{"compound": "monoclinic HfO2", "space_group": "P21/c", "system": "Ru at an interstitial site (Ru_i), net magnetization 0 μB (q = 0), 1 μB (q = -1), metastable geometry for q = -1", "method": "HISS + one-dimensional multiphonon theory with HSE06 coupling", "remark": "one charge is never the lowest (negative U); near or past the s-wave limit, so it only shows fast capture; such values missed their lab check badly, and real capture can be far faster", "direct multiphonon capture cross-section at 300 K (electron capture at charge 0) [cm²]": 3e-14}
{"compound": "β-Si3N4", "system": "N-on-Si antisite defect (N_Si), overall spin moment 0 μB when the defect charge is -1, 1 μB when it is -2", "method": "HSE06 + one-dimensional multiphonon theory", "remark": "other routes probably dominate; such values missed their lab check badly, and real capture can be far faster", "direct multiphonon capture cross-section at 300 K (hole capture at charge -2) [cm²]": 7.3e-19, "direct multiphonon capture cross-section at 150 K (hole capture at charge -2) [cm²]": 9.3e-19, "direct multiphonon capture cross-section at 450 K (hole capture at charge -2) [cm²]": 1.2e-18, "direct multiphonon capture coefficient at 300 K (hole capture at charge -2) [cm³/s]": 8.4e-12, "activation energy of the capture cross-section near 300 K (hole capture at charge -2) [eV]": 0.01}
{"compound": "hexagonal GaN", "system": "vacancy–Mn defect pair (V_Ga–Mn_Ga), overall spin moment 4 μB when the defect charge is +1, 5 μB when it is 0", "method": "HSE06 + one-dimensional multiphonon theory", "remark": "the spin is unsure; a lower electronic state was found; from an extrapolated curve; such values missed their lab check badly, and real capture can be far faster", "direct multiphonon capture cross-section at 300 K (hole capture at charge 0) [cm²]": 1e-14, "direct multiphonon capture cross-section at 150 K (hole capture at charge 0) [cm²]": 1.3e-14, "direct multiphonon capture cross-section at 450 K (hole capture at charge 0) [cm²]": 9.8e-15, "direct multiphonon capture coefficient at 300 K (hole capture at charge 0) [cm³/s]": 1e-07, "activation energy of the capture cross-section near 300 K (hole capture at charge 0) [eV]": -0.01}
{"compound": "diamond cubic Si", "system": "Ge–vacancy pair (V_Si–Ge_Si), overall spin moment 1 μB when the defect charge is +1, 0 μB when it is 0", "method": "HISS + one-dimensional multiphonon theory with HSE06 coupling", "remark": "the spin is unsure; a lower electronic state was found; the carrier changes its orbital on the way; from an extrapolated curve; other routes probably dominate; such values missed their lab check badly, and real capture can be far faster", "direct multiphonon capture cross-section at 300 K (electron capture at charge +1) [cm²]": 4.5e-15}
{"compound": "ZnGaInO4", "space_group": "P2/m", "system": "Ga vacancy (V_Ga), no cation disorder, net spin moment per supercell 1 μB in charge state 0 and 0 μB in charge state -1", "method": "r²SCAN + one-dimensional multiphonon theory with HSE06 coupling", "remark": "one charge is never the lowest (negative U); the same atoms are lower as another defect; the spin is unsure; the carrier changes its orbital on the way; such values missed their lab check badly, and real capture can be far faster", "direct multiphonon capture cross-section at 300 K (electron capture at charge 0) [cm²]": 5.1e-17}
{"compound": "corundum (Al2O3)", "system": "S at the O position (S_O), overall spin moment 0 μB when the defect charge is +4, 1 μB when it is +3", "method": "HSE06 + one-dimensional multiphonon theory", "remark": "it has rearranged away from the named sites; one charge is never the lowest (negative U); an unsure charge correction; the carrier changes its orbital on the way; from an extrapolated curve; other routes probably dominate; such values missed their lab check badly, and real capture can be far faster", "direct multiphonon capture cross-section at 300 K (electron capture at charge +4) [cm²]": 2.8e-19, "direct multiphonon capture cross-section at 150 K (electron capture at charge +4) [cm²]": 2.2e-19, "direct multiphonon capture cross-section at 450 K (electron capture at charge +4) [cm²]": 7.2e-19, "direct multiphonon capture coefficient at 300 K (electron capture at charge +4) [cm³/s]": 5.3e-12, "activation energy of the capture cross-section near 300 K (electron capture at charge +4) [eV]": 0.04}
{"compound": "monoclinic Ga2O3", "system": "oxygen divacancy (V_O–V_O), O sites: CN = 3 to Ga, d_avg = 1.87 Å, and CN = 3 to Ga, d_avg = 1.87 Å, M = 1 μB (q = +1), 0 μB (q = 0), metastable at q = +1", "method": "HISS + one-dimensional multiphonon theory with HSE06 coupling", "remark": "one charge is never the lowest (negative U); other routes probably dominate; such values missed their lab check badly, and real capture can be far faster", "direct multiphonon capture cross-section at 300 K (electron capture at charge +1) [cm²]": 5.2e-16}
{"compound": "4H-SiC", "system": "O at an interstitial site (O_i), net magnetization 1 μB (q = +1), 0 μB (q = 0), metastable geometry for q = 0", "method": "r²SCAN + one-dimensional multiphonon theory with HSE06 coupling", "remark": "the carrier changes its orbital on the way; from an extrapolated curve; such values missed their lab check badly, and real capture can be far faster", "direct multiphonon capture cross-section at 300 K (hole capture at charge 0) [cm²]": 1.2e-19}
{"compound": "α-quartz SiO2", "space_group": "P3221", "system": "interstitial O, net spin 1 μB at charge -1 and 0 μB at charge -2, in a metastable form at charge -2", "method": "HSE06 + one-dimensional multiphonon theory", "remark": "the repulsion is overstated; depends on where the coupling is taken; such values missed their lab check badly, and real capture can be far faster", "direct multiphonon capture cross-section at 300 K (electron capture at charge -1) [cm²]": 6.7e-20, "direct multiphonon capture cross-section at 150 K (electron capture at charge -1) [cm²]": 1.5e-21, "direct multiphonon capture cross-section at 450 K (electron capture at charge -1) [cm²]": 4.6e-19, "direct multiphonon capture coefficient at 300 K (electron capture at charge -1) [cm³/s]": 1.1e-12, "activation energy of the capture cross-section near 300 K (electron capture at charge -1) [eV]": 0.13}